bare Mo(110) versus β-Si3N4(0001) with 6.0 OH and 6.0 NH per nm², initial uptake of MoCl5 after the inhibitor ethanol (100 Pa; a layer with a one-molecule gap in each cell wherever it stays), precursor at 10 Pa / transition-state theory on rev-vdW-DF2//r2SCAN+rVV10 (no better than guessing on published processes) (remark: this method missed its lab check on sticking probabilities; first steps on ideal surfaces, not a film's selectivity; the slab has a lower form; this approach missed its lab check on selectivity; uptake on Mo(110) is rough; uptake on hydroxylated Si3N4 may be too high) / decimal log of the ratio of uptake rates on Mo(110) and on OH-terminated Si₃N₄ at 250 °C: 6.5 / decimal log of the ratio of uptake rates on Mo(110) and on OH-terminated Si₃N₄ at 400 °C: 6.0 / decimal log of the ratio of uptake rates on Mo(110) and on OH-terminated Si₃N₄ at 550 °C: 5.7